A two-dimensional (2D) nanosheet of CaBi2S4 in No. 166 (2-layer stack) was studied in DFT-r2SCAN, where its E_vac − E_CBM equals 4.76 eV.
Ta2VRh in No. 131 was studied in r2SCAN+SOC, where its near-Fermi-level density of states (DOS, window half-width ≈ 0.4 eV) equals 0.801 states/eV per atom.